First-principles data

formula; space group; case; method; remark; result
the fcc Cu(111) / about 15 Å of melt-quenched TiN / fcc Cu(111) junction; -; the lowest in energy of 3 small samples, listed from the bottom up, close-packed rows parallel, the two leads twinned; RPBE; "the same calculation in r2SCAN missed its lab check; a learned potential made the glass; the film is partly ordered"; "rigid work of separation at the weakest rigid cut 1.78 J m⁻²; relaxed work of separation at the weakest rigid cut 1.28 J m⁻²; rigid W_sep between the lower Cu and the TiN 1.78 J m⁻²; unrelaxed separation work between the TiN and the overlying Cu 1.91 J m⁻²"
Ru; P63/mmc; -; r2SCAN; not checked against measurements; bulk ballistic conductance per unit area along [2-1-10] at 300 K 1.46 ×10¹⁵ S/m²
4H-SiC; P63mc; F on C's site, 4H polytype, charge +2, spin 1/2, on the quasi-cubic site of C, about Cs symmetry, nucleus: Si with 4 C at 1.88 to 1.92 Å, 2.9 Å from the atom with the most spin, mean of 2 alike; PBEsol on HSE06 geometries; this charge is never the stable one; site spin magnetisation (Voronoi-cell integration) 0.011 electrons
amorphous oxide with a metal composition of In:Ga:Zn = 1:3:2; -; "Zn atom (neighbours O at 1.91, 1.98 and 2.05 Å; H at 1.65 Å; nearest metal Ga at 3.03 Å; 1.65 Å from the defect) at interstitial H (charge -1; as H on metal; nearest metals Zn at 1.7 Å, Zn at 1.7 Å, Zn at 2.4 Å, Zn at 3.1 Å and In at 3.1 Å)"; r2SCAN; "not checked against measurements; a learned potential made the glass; usually not the lowest form at this charge; without the cell's charged background, about 0.2 eV higher per unit of positive charge; with the core hole its sign may differ"; "initial-state chemical shift of the Zn 1s binding energy from its mean in the defect-free film 0.14 eV; Zn 1s BE shift (initial state only, same atom, defective minus pristine) 0.24 eV"
amorphous Si2N2O surface model with NH2, OH and NH groups at respective areal densities of 1.7, 3.4 and 3.4 nm⁻²; -; reaction NH2* + BuSH → SBu* + NH3 (BuSH = butanethiol), 1.18 nm² cell, gas at 10 Pa; transition-state theory on optB88-vdW//r2SCAN+rVV10; "r2SCAN+rVV10 missed its lab check on sticking probabilities; its edge-sharing tetrahedra may be unusually reactive; one patch of a glass that a learned potential made; the slab has a lower form"; "log10 of the net rate per site in s⁻¹ at 150 °C, ignoring competing reactions -6.5; log10 of the net rate per site in s⁻¹ at 250 °C, ignoring competing reactions -5.5; log10 of the net rate per site in s⁻¹ at 350 °C, ignoring competing reactions -4.8; log10 of the net rate per site in s⁻¹ at 450 °C, ignoring competing reactions -4.3"
gaseous InCl(NMe3); -; name: chloro(trimethylamine)indium; binary-encounter-Bethe (BEB) theory on Hartree-Fock orbitals with an ωB97M-V threshold; not checked against measurements; "maximum of the total ionization cross section σ_ion(E) for electron collisions 17.7 Å²; electron energy at the ionization cross section maximum 74 eV"
α-cristobalite SiO2(101) with 4.9 Q³ silanols/nm²; -; "C atom (in C2H7AlN; bonded to 3 H and C) of the adsorbed product of the step O-AlEt2* + NH3 → O-AlEt(NH2)* + C2H6 (earlier: AlEt3 monomer binds at O-H and loses Et as C2H6), coverage 0.61 per nm²"; r2SCAN on r2SCAN+rVV10 geometries; the product may have lower forms; "ground-state partial charge on C from Bader analysis 0.05 e; Bader charge on core-ionised C, counting the hole's positive charge -1.07 e; Bader electron gain ΔN of the adsorbate in response to core ionization (overestimates the transferred charge) 0.06"
elementary step *SiBrCl2 → *SiCl2 + *Br on the Si/Ti-terminated (131) facet of TiSi2 (C54 structure, a < b < c); -; -; harmonic transition-state theory on optB88-vdW//rev-vdW-DF2; the same calculation in rev-vdW-DF2 missed its lab check on barriers; "log10 of the forward rate coefficient in s⁻¹ at 200 °C 12.5; log10 of the forward rate coefficient in s⁻¹ at 300 °C 12.5; log10 of the forward rate coefficient in s⁻¹ at 400 °C 12.5; log10 of the reverse rate constant in s⁻¹ at 300 °C, per site at unit coverages 3.1"
bare monoclinic WO3(001); -; ordered monolayer of the phosphonic acid C18H39O3P (R-PO(OH)2 → RPO3H* + H*, R = octadecyl, H* on a surface anion), 1.84 molecules per nm², 1 per cell; BEEF-vdW on rev-vdW-DF2 geometries; "not checked against measurements; protons moved, so the layer isn't quite the equation's product"; average reaction energy per adsorbate (uncoated surface and gas as reference, negative = favourable) -2.70 eV
amorphous HfO2 film surface with an areal OH density of 6.7/nm²; -; "reaction [C6H6N]* + Ru(tmm)(CO)3 → [C6H6N]Ru(tmm)(CO)2* + CO (Ru(tmm)(CO)3 = tricarbonyl(trimethylenemethane)ruthenium) at a full inhibitor layer of aniline (bound by aniline + OH* → C6H6N* + H2O; 4.2 per nm²), less one molecule per cell,, 1.19 nm² cell, gas at 10 Pa"; transition-state theory on optB88-vdW//r2SCAN+rVV10; "not checked against measurements; from a constrained structure, not a true saddle; one patch of a glass that a learned potential made; with estimated vibrations"; log10 of the rate constant from the adsorbed state in s⁻¹ at 250 °C -9.2
β-gallium(III) oxide; #12; gallium vacancy paired with a titanium-for-gallium substitution, charge 0, spin 1, on the Ga site with 4 O at a mean 1.84 Å and the Ga site with 4 O at a mean 1.84 Å, about C2h symmetry; PBEsol on HSE06 geometries; -; "total gallium spin population -0.03 electrons; total oxygen spin population 2.03 electrons; total titanium spin population 0.00 electrons"
am-InGaZnO4 with a surface OH concentration of 6.9 per nm²; -; "surface O atom (bonded to H and 2 Zn; accepting an H bond from O; 1.8 Å below the surface's top heavy atom; one of 2 alike)"; HSE06 ΔSCF on r2SCAN+rVV10 geometries; "its lab check passed, but had no case like this; one small patch, and a learned potential made the glass; the surface is metastable, as it has a lower form"; "O 1s core ionization energy (vacuum-level reference, calibrated using one measured peak) 536.42 eV; O 1s relative binding energy (substrate line set to zero) 1.89 eV"
Σ43 (335)[1-10] symmetric tilt grain boundary in fcc Rh; -; -; r2SCAN; "a lower structure may exist; may depend on the cell's size"; radius of the largest empty sphere, measured to the nearest atom center 2.10 angstrom
substitutional Mo on the S site in freestanding 2H-MoS2 monolayer; -; -; r2SCAN+rVV10; such values missed their lab check; "transition level ε(1+/0) measured from the VBM 0.40 eV; donor ionization energy (1+/0) 1.36 eV; position of the +1/0 defect transition level relative to E_vac -5.76 eV; acceptor ionization energy (0/1-) 1.41 eV; transition level ε(0/1-) measured down from the CBM 0.36 eV; position of the 0/-1 defect transition level relative to E_vac -4.75 eV"
Ge(111) capped by a monolayer of Cl, one on each topmost Ge; -; etch step (*Ge)3GeCl + H(g) → (*Ge)2GeHCl + *Ge• (H• breaking the Ge-Ge back bond), 1.25 nm² cell; r2SCAN+rVV10; "this method missed its lab check on barriers; its electronic state is in doubt; semilocal DFT tends to lower or remove radicals' barriers; the saddle may be that of another motion"; activation barrier in the reverse direction 0.79 eV
gas-phase ion-pair formation e⁻ + Si(NEt2)(OMe)2 → Si(OMe)2⁺ + NEt2⁻ + e⁻; -; -; PBE0-D3(BJ)//ωB97X-D3(BJ); not checked against measurements; 0 K thermochemical limit for the reaction 9.77 eV
RhAl; Pm-3m; Rh on Al's site; RPBE + dilute-defect thermodynamics with r2SCAN vibrations; not checked against measurements; "log10 of the equilibrium defect concentration per lattice site at 400 °C in the stoichiometric crystal -15.3; log10 of the equilibrium defect site fraction (per lattice site) at 400 °C, 0.2 at.% Al excess -24.7; log10 of the equilibrium defect site fraction (per lattice site) at 400 °C, 0.2 at.% Rh excess -5.9"
gaseous Ti(tBu)Cl3⁺; -; doublet, cation of: (tert-butyl)trichlorotitanium; ωB97X-D3(BJ); the ion is at best metastable; zero-point energy 3.375 eV
isolated Tc⁰–Tc⁰ atom pair; -; lowest electronic state found, relative to the separate atoms; scalar-relativistic Hartree-Fock; not checked against measurements; "potential energy of interaction with the atoms 1.3 Å apart 41.17 eV; potential energy of interaction with the atoms 1.4 Å apart 25.19 eV; potential energy of interaction with the atoms 1.5 Å apart 16.01 eV; potential energy of interaction with the atoms 1.6 Å apart 10.77 eV; potential energy of interaction with the atoms 1.8 Å apart 6.119 eV; potential energy of interaction with the atoms 2 Å apart 4.108 eV"
(100)-(2×1) Si0.5Ge0.5 with one H on each dimer atom; -; "etch step (*Si)GeF3 + HF(g) → *SiH + GeF4(g) (HF breaking the last Ge-Si back bond; once the site has reacted with 2 HF), at a site where one Ge atom starts bonded to F at 1.72, F at 1.74, F at 1.74, Si at 2.39 Å, 1.22 nm² cell"; transition-state theory on ωB97M-V//r2SCAN+rVV10 with a CCSD(T) cluster correction; "r2SCAN+rVV10 missed its lab check on barriers; a lower path may exist; one random arrangement of the alloy"; "log10 of the reaction rate per free site (s⁻¹) from the gas at 1 Torr and 25 °C -30.8; log10 of the reaction rate per free site (s⁻¹) from the gas at 1 Torr and 250 °C -16.5; log10 of the reaction rate per free site (s⁻¹) from the gas at 1 Torr and 600 °C -8.7; common logarithm of the elementary-step rate constant in s⁻¹ at 25 °C, referenced to the adsorbed state -26.4; common logarithm of the elementary-step rate constant in s⁻¹ at 250 °C, referenced to the adsorbed state -9.9; common logarithm of the elementary-step rate constant in s⁻¹ at 600 °C, referenced to the adsorbed state -1.1"
H-terminated Ge(001)-(2×1); -; neutral Sn atom on Ge's site, 1.28 nm² cell; r2SCAN+rVV10; this method missed its lab check; "segregation energy from layer 9 to the surface layer, negative if favorable -0.07 eV; energy of the atom in the second layer relative to the ninth layer -0.11 eV; segregation energy from layer 9 to layer 3 (between dimer rows), negative if favorable -0.22 eV; segregation energy from the ninth to the third atomic layer (under a dimer row), negative if favourable 0.11 eV; segregation energy from the ninth to the fourth atomic layer (between the dimer rows), negative if favourable -0.14 eV; energy change on moving the atom from the ninth to the fourth layer, beneath a dimer row 0.13 eV"
loss of one H atom from adsorbed CH3NH to the Co/Si-terminated CoSi2(110) surface, leaving CH2NH* and H*; -; -; harmonic transition-state theory on RPBE//rev-vdW-DF2; -; "log10 of the forward rate coefficient in s⁻¹ at 200 °C 2.3; log10 of the forward rate coefficient in s⁻¹ at 300 °C 4.0; log10 of the forward rate coefficient in s⁻¹ at 400 °C 5.3; log10 of the reverse rate constant in s⁻¹ at 300 °C, per site at unit coverages 7.0"
gas-phase reaction [GaI]2 → 2 GaI; -; -; a collision-limit estimate on r2SCAN-D4//PBE0-D3(BJ); not checked against measurements; "log10 of the upper limit to the high-pressure-limit rate constant (s⁻¹) at 200 °C 8.4; log10 of the upper limit to the high-pressure-limit rate constant (s⁻¹) at 300 °C 9.7; log10 of the upper limit to the high-pressure-limit rate constant (s⁻¹) at 400 °C 10.7"
Mg/Ta co-substituted Pca2₁ ZrO2 (Mg on 3.12% of cation sites, Ta on 6.25% of cation sites); -; stress-free, one quasi-random Zr29Ta2MgO64 cell; HSE06; not checked against measurements; orientationally averaged ε∞ 4.68